{"formula": "tetragonal AgIn5Se8(001)/orthorhombic PtGeSe(010)", "xc": "r2SCAN+rVV10", "work of separation [J/m²]": 0.607, "shortest distance across [Å]": 2.75, "interface dipole [eV]": -0.425}
{"formula": "SiO2(0001) (quartz type) covered by Tl(0001)", "xc": "r2SCAN+rVV10", "remark": "this method failed a lab check: a work of adhesion's change between two substrates", "work of separation [J/m²]": 0.240, "work of adhesion (at most twice the metal's surface energy) [J/m²]": 0.237, "contact angle [degrees]": 120}
{"formula": "rhombohedral PtCoO2(0001)/cubic YPd3(111)", "xc": "r2SCAN+rVV10", "work of separation [J/m²]": 4.89, "shortest distance across [Å]": 2.77, "contact potential [eV]": 0.877}
{"formula": "orthorhombic RuB2(110)/hexagonal GaN(11-20)", "xc": "r2SCAN+rVV10", "remark": "this method failed a lab check: work of separation", "work of separation [J/m²]": 2.39}
{"formula": "tetragonal ThCl4(100)/hexagonal CaP(10-10)", "xc": "r2SCAN+rVV10", "work of separation [J/m²]": 0.530, "shortest distance across [Å]": 2.70, "interface dipole [eV]": 1.47}
{"formula": "rhombohedral Bi2Te3(0001)/hexagonal WSe2(0001)", "xc": "r2SCAN+rVV10", "work of separation [J/m²]": 0.265, "shortest distance across [Å]": 3.61, "interface dipole [eV]": 0.0225}
{"formula": "cubic Nb3Au(100)/hexagonal Nb2GaC(0001)", "xc": "r2SCAN+rVV10", "work of separation [J/m²]": 4.87, "shortest distance across [Å]": 2.77, "contact potential [eV]": -0.243}
{"formula": "cubic Cu(111)/rhombohedral UO2F2(0001)", "xc": "r2SCAN+rVV10", "remark": "this method failed a lab check: work of separation", "work of separation [J/m²]": 0.482}
{"formula": "C2221 Y3TaO7(010) on Immm LiC(011), fit 2", "xc": "r2SCAN+rVV10", "work of separation [J/m²]": 1.13, "shortest distance across [Å]": 1.83, "interface dipole [eV]": 0.877}
{"formula": "rhombohedral YOF(0001)/trigonal HfS2(0001)", "xc": "r2SCAN+rVV10", "work of separation [J/m²]": 0.326, "shortest distance across [Å]": 3.25, "interface dipole [eV]": 0.388}
{"formula": "Fm-3m CoSi2(111) on P63/mmc Ru(0001), fit 2", "xc": "r2SCAN+rVV10", "work of separation [J/m²]": 4.28, "shortest distance across [Å]": 2.28, "contact potential [eV]": 0.0966}
{"formula": "cubic TlBr(110)/monoclinic ZrMo2O8(001)", "xc": "r2SCAN+rVV10", "work of separation [J/m²]": 0.449, "shortest distance across [Å]": 2.75, "interface dipole [eV]": -0.402}
{"formula": "hexagonal NbGe2(0001)/orthorhombic Ag2SO4(001)", "xc": "r2SCAN+rVV10", "remark": "this method failed a lab check: work of separation", "work of separation [J/m²]": 1.45}
{"formula": "B-type pentoxide-structured Nb2O5(111) covered by Au(111)", "xc": "r2SCAN+rVV10", "remark": "this method failed a lab check: a work of adhesion's change between two substrates", "work of separation [J/m²]": 0.490, "work of adhesion (at most twice the metal's surface energy) [J/m²]": 0.488, "contact angle [degrees]": 127}
{"formula": "cubic Ar(100)/cubic BaSnO3(100)", "xc": "r2SCAN+rVV10", "work of separation [J/m²]": 0.162, "shortest distance across [Å]": 3.33, "interface dipole [eV]": -0.169}
{"formula": "rhombohedral Th3N4(0001)/hexagonal WSe2(0001), lattice match 2", "xc": "r2SCAN+rVV10", "work of separation [J/m²]": 0.410, "shortest distance across [Å]": 3.21, "interface dipole [eV]": 0.0584}
{"formula": "cubic Ni(100)/cubic TbHg(100)", "xc": "r2SCAN+rVV10", "work of separation [J/m²]": 3.91, "shortest distance across [Å]": 2.42, "contact potential [eV]": 1.67}
{"formula": "cubic NdTe(100)/cubic TiC(100)", "xc": "r2SCAN+rVV10", "work of separation [J/m²]": 1.18, "shortest distance across [Å]": 2.50, "contact potential [eV]": -1.10}
{"formula": "TiO2(101) (I4_1/amd)/orthorhombic Ag2O3(010)", "xc": "r2SCAN+rVV10", "work of separation [J/m²]": 1.90, "shortest distance across [Å]": 2.00, "interface dipole [eV]": 0.598}
{"formula": "rhombohedral PtCoO2(0001)/cubic V3Sn(110)", "xc": "r2SCAN+rVV10", "work of separation [J/m²]": 7.47, "shortest distance across [Å]": 2.44, "contact potential [eV]": 1.41}
{"formula": "hexagonal BN(0001)/orthorhombic Gd3NbO7(111)", "xc": "r2SCAN+rVV10", "work of separation [J/m²]": 0.670, "shortest distance across [Å]": 1.49, "interface dipole [eV]": 1.03}
{"formula": "tetragonal Pt2Si(112)/cubic SiGe(110)", "xc": "r2SCAN+rVV10", "remark": "this method failed a lab check: work of separation", "work of separation [J/m²]": 2.76}
{"formula": "cubic SrMg(100)/hexagonal Ru(10-10)", "xc": "r2SCAN+rVV10", "work of separation [J/m²]": 3.23, "shortest distance across [Å]": 2.53, "contact potential [eV]": -1.40}
{"formula": "Ga2O3(0001) (corundum type) covered by Ag(111)", "xc": "r2SCAN+rVV10", "remark": "this method failed a lab check: a work of adhesion's change between two substrates", "work of separation [J/m²]": 1.02, "work of adhesion (at most twice the metal's surface energy) [J/m²]": 1.02, "contact angle [degrees]": 100}
{"formula": "hexagonal Ta3AlC2(0001)/cubic Cu(111)", "xc": "r2SCAN+rVV10", "work of separation [J/m²]": 4.49, "shortest distance across [Å]": 2.50, "contact potential [eV]": 0.167}
{"formula": "cubic Co2MnSi(110)/cubic HoAs(100)", "xc": "r2SCAN+rVV10", "work of separation [J/m²]": 1.98, "shortest distance across [Å]": 2.42, "contact potential [eV]": 0.789}
{"formula": "cubic InP(110)/tetragonal RuIn3(101)", "xc": "r2SCAN+rVV10", "work of separation [J/m²]": 1.50, "shortest distance across [Å]": 2.40, "interface dipole [eV]": 0.630}
{"formula": "cubic HfO2(111)/trigonal Mg3Nb6O11(0001)", "xc": "r2SCAN+rVV10", "work of separation [J/m²]": 0.936, "shortest distance across [Å]": 1.87, "interface dipole [eV]": -0.361}
{"formula": "rhombohedral IrF3(01-12)/monoclinic BiVO4(010)", "xc": "r2SCAN+rVV10", "work of separation [J/m²]": 1.75, "shortest distance across [Å]": 1.99, "interface dipole [eV]": 1.75}
{"formula": "tetragonal CaO2(001)/rhombohedral LiCoO2(0001)", "xc": "r2SCAN+rVV10", "work of separation [J/m²]": 0.871, "shortest distance across [Å]": 1.89, "interface dipole [eV]": 1.12}
{"formula": "cubic Cu(100)/cubic RuS2(100)", "xc": "r2SCAN+rVV10", "remark": "this method failed a lab check: work of separation", "work of separation [J/m²]": 2.01}
{"formula": "orthorhombic MoO3(100)/rhombohedral BaTiO3(11-20)", "xc": "r2SCAN+rVV10", "work of separation [J/m²]": 0.320, "shortest distance across [Å]": 2.69, "interface dipole [eV]": 0.379}